Calculated properties

Within DFT-LDA, cubic Cs3IO (Pm-3m) is found to have a volume of 36.2 Å³/atom.

Within r2SCAN meta-GGA, orthorhombic HfO4Sn (Cmmm) (at 7.5 gigapascals) (remark: without LO-TO splitting) is found to have a highest-frequency Γ mode without LO–TO splitting of 825 cm-1.

TiV2O4 (Imma) was studied in r2SCAN meta-GGA, where its total magnetic moment per atom equals 0.00 μ_B/atom.

Within MACE-MPA-0 (machine-learned potential), monoclinic Ba4GeS4Se4Si (Pm) is found to have a formation energy from the elements of -1.50 eV/atom.